Simulation summary

According to rev-vdW-DF2//r²SCAN+rVV10, the reaction Cu* + Cl* + CH3CN(g) → Cu vacancy + CuCl(CH3CN)(g) at a top Cu atom (originally bonded to 3 Cl) on CuCl (110) (lateral cell area of 1.60 nm²) (remark: not checked against measurements; the whole slab distorted, so it may not be the real surface) has an overall reaction energy per atom removed of 0.58 eV.